Calculated properties

compound & space group & case & functional & remark & substitutional energy [eV] \\
\hline
tungsten digermanide & I4/mmm & arsenic substitutional on germanium, 1 out of 18 & PBEsol & - & 0.3 \\
BaSr₂AlO₄F & I4/mcm & cadmium substitutional on strontium, 1 out of 8 & PBEsol & - & 4.4 \\
Ir-Ga compound Ir₂Ga₉ & Pc & zinc substitutional on gallium (site 4 of 9), 1 out of 36 & PET-OMat-S (machine-learned potential) & - & 0.2 \\
barium copper zinc oxide (Ba₂CuZnO₄) & P4/mmm & lithium substitutional on copper, 1 out of 4 & PBEsol & - & -2.1 \\
Ta-Nb-Cu-Al compound TaNbCu₃Al₃ & P4mm & gold substitutional on copper (next to 2 Al, 6 Cu, 2 Nb and 2 Ta), 1 out of 12 & WC & doubtful: it includes the strain energy of another functional's geometry & -0.1 \\
magnesium gallium tin arsenide (MgGa₂SnAs₄) & I-42m & mercury substitutional on gallium, 1 out of 10 & PBEsol & - & 1.2 \\
ordered CdS₀.₆₂₅Te₀.₃₇₅ & Cm & phosphorus substitutional on sulfur (site 5 of 5), 1 out of 10 & r²SCAN+rVV10 & - & 2.1 \\
tantalum digermanide & P3₂12 & molybdenum substitutional on tantalum, 1 out of 9 & HSE06 & - & 0.6 \\
iron disilicide & Cmce & tungsten substitutional on iron (site 2 of 2), 1 out of 8 & HSE06 & - & 1.3 \\
Mg-Zr-Co compound MgZrCo₄ & F-43m & tin substitutional on magnesium, 1 out of 4 & vdW-DF-cx & doubtful: it includes the strain energy of another functional's geometry & -0.1 \\
Mg-In compound Mg₃In & P6₃/mmc & lead substitutional on indium, 1 out of 12 & MACE-MPA-0 (machine-learned potential) & - & 0.1 \\
Ti-Ta-Mo compound TiTaMo₂ & P4/mmm & niobium substitutional on tantalum, 1 out of 8 & HSE06 & - & 0.1 \\
InGa₅Se₂S₄ & Cm & bromine substitutional on selenium (site 2 of 2), 1 out of 6 & r²SCAN+D3(BJ) & - & 1.5 \\
magnesium orthotitanate & P4₁22 & zirconium substitutional on titanium, 1 out of 4 & r²SCAN-L & - & -0.4 \\
Zn-In compound ZnIn₂ & Fm-3m & mercury substitutional on indium, 1 out of 16 & LDA & doubtful: it includes the strain energy of another functional's geometry & -0.1 \\
U-Ir-In compound U₂Ir₂In & P4/mbm & tin substitutional on indium, 1 out of 6 & rVV10 & doubtful & -0.3 \\
Rb₂TeO₂F₄ & I4/m & cesium substitutional on rubidium, 1 out of 8 & MACE-MPA-0 (machine-learned potential) & - & -0.1 \\
yttrium bismuth oxide (Y₂BiO₂) & I4/mmm & hafnium substitutional on yttrium, 1 out of 10 & PET-OMat-S (machine-learned potential) & - & 0.9 \\
Ta-Mo compound TaMo₄ & I4/mmm & tungsten substitutional on molybdenum (8-fold site), 1 out of 20 & PBEsol & - & 0.0 \\
ZnTiN2 & I-42d & C substituting for N, 1 in 16 & vdW-DF2 & doubtful: it includes the strain energy of another functional's geometry & 3.7 \\
cupric oxide & P4₂/mmc & tellurium substitutional on copper, 1 out of 16 & PET-OMat-S (machine-learned potential) & - & 0.6 \\
CsVMo2O8 & P-3 & Nb substituting for Mo, 1 in 6 & HSE06 & doubtful: it includes the strain energy of another functional's geometry & -1.3 \\
Y-Ru-Ga compound YRuGa₅ & P4/mmm & cobalt substitutional on ruthenium, 1 out of 4 & r2SCAN & - & 0.4 \\
cobalt distannide & I4/mcm & aluminum substitutional on cobalt, 1 out of 8 & r²SCAN+rVV10 & - & 0.5 \\
Ge4S2SeTe & Cc & Sb substituting for Te, 1 in 4 & rVV10 & - & 1.0 \\
wolframite-type InVO4 & P2/c & Cu substituting for In, 1 in 4 & rMS-RPBEl & doubtful: it includes the strain energy of another functional's geometry & 3.6 \\
platinum germanide (Pt₂Ge) & P31m & lead substitutional on platinum (11-fold site), 1 out of 18 & HSE06 & - & 1.9 \\
ditantalum silicide & I4/mcm & lithium substitutional on silicon, 1 out of 8 & r2SCAN & - & 2.7 \\
Ba-Ni compound BaNi₃ & P6₃/mmc & yttrium substitutional on barium, 1 out of 8 & r2SCAN & - & -0.4 \\
delafossite AgInO2 & R-3m & Zr substituting for Ag, 1 in 16 & r2SCAN & - & -1.6 \\
CaGeO3 wollastonite & P-1 & Bi substituting for Ge (site 2 of 3), 1 in 6 & LDA & doubtful: it includes the strain energy of another functional's geometry & 3.7 \\
hexagonal diamond Si & P63/mmc & Cu substituting for Si, 1 in 72 & r²SCAN+rVV10 & doubtful & 1.9 \\